crystal  space group  case  functional  near-Fermi-level density of states (DOS, window half-width ≈ 0.2 eV) [states/eV per atom]  Fermi velocity averaged over the Fermi surface [10⁵ m/s]
Rh2PdAl  P4/mmm  on the lattice of Rh2CuAl  r2SCAN  0.831  3.280